Computed values

When Hf2ZrTiS4Se4 [No. 1] is calculated with rVV10 (remark: doubtful: the cell and its end members may not have kept one structure), the energy of mixing from HfZrS2Se2 and HfTiS2Se2 in the Cm structure is 4.591 meV/atom. When Be5Ti [P6/mmm] (on the lattice of Be5Zr) is calculated with PBEsol+DMFT, the calculated band gap is 0.00 eV.